{"formula": "ordered Sn0.2Ge0.8", "sg": "Imma, orthorhombic", "xc": "DFT (LDA)", "DOS within ~0.4 eV of EF [states/eV per atom]": 0.070}
{"formula": "SnCdAg2TeS2Se", "sg": "Cm, monoclinic", "xc": "DFT-r2SCAN", "mean atomic volume [A^3/atom]": 27.5}
{"formula": "AlGa3N3As", "sg": "Cm, monoclinic", "case": "neutral interstitial fluorine, 32-atom supercell", "xc": "WC", "DOS within ~0.4 eV of EF [states/eV per atom]": 0.055}
{"formula": "Ba4SbTe2Br", "sg": "I4/mmm", "case": "(100) surface, 3.4 Å film", "xc": "HISS", "calculated VBM–CBM gap [eV]": 1.46}
{"formula": "GaB2P3", "sg": "Imm2, orthorhombic", "case": "(100) facet, 10.1 Å thick film", "xc": "DFT-HSE06", "calculated VBM–CBM gap [eV]": 1.30}
{"formula": "AuCsI4O12", "sg": "C2, monoclinic", "case": "neutral vacancy on the iodine sublattice (site 2 of 2), 36-atom supercell", "xc": "TM", "total spin magnetic moment of the cell [μ_B]": 1, "largest single-site spin moment (m_max) [μ_B]": 0.332}
{"formula": "Cu4Hf3Si2", "sg": "P-62m, hexagonal", "xc": "vdW-DF2", "DOS within ~0.4 eV of EF [states/eV per atom]": 0.346}
{"formula": "MoHgO4", "sg": "C2/c, monoclinic", "case": "neutral molybdenum antisite on the mercury site, 24-atom supercell", "xc": "AK13", "remark": "doubtful: the moment doesn't fit the electron count, so bands are partly filled on this k-mesh", "total spin magnetic moment of the cell [μ_B]": 2.821, "largest single-site spin moment (m_max) [μ_B]": 2.582}